At the HSE06 on r²SCAN geometries level, an O atom (neighbours Ga at 1.81 Å (which has 4 O), Zn at 1.88 Å (4 O), In at 2.10 Å (5 O); 3.72 Å from the defect) at an O vacancy holding one H (charge -1; as H on metal; the missing O was bonded to 2 In and 1 Zn; nearest metals Zn at 1.4 Å, Ga at 1.5 Å, In at 2.4 Å, Zn at 2.9 Å and Zn at 3.5 Å) in a-InGaZnO4 cooled at a rate of 3 × 10¹² K/s (remark: such values missed their lab check; a learned potential made the glass; metals trap two of the electrons, and in HSE06 such forms are almost never as stable as charge +1) shows a ¹⁷O quadrupolar coupling constant C_Q of 5.69 MHz and an EFG asymmetry parameter η of 0.39.